DFT results

| compound | space group | method | remark | largest atom-resolved magnetic moment [Bohr magnetons] | saturation magnetization [T] | unsigned degree of spin polarisation at E_F [%] | energetic preference for ferromagnetism over the lowest-lying alternative ordering [meV per magnetic atom] |
|---|---|---|---|---|---|---|---|
| FeBe8Si7As12P4 | P1 | DFT-r2SCAN | the magnetic order is undecided | 3.25 | 0.08 | 100 | 16 |